First-principles data

Crystal, Symmetry, Method, "E_mix (ref. YVO4 and YNbO4, both I41/amd) [meV per atom]"
Y2NbVO8, I-4m2, DFT-HSE06, 0.535